Formula	Case	Method	Remark	E_t − E_v (+1/0), a-Al₂O₃ [eV]
O vacancy near the amorphous Al₂O₃/amorphous SiO₂ interface	layer: amorphous Al₂O₃, distance from interface 1: 3.7 Å, bonded atoms: 3 Al	HISS	one site in one model; a metastable level in HSE06; the same calculation in HSE06 missed its lab check	3.24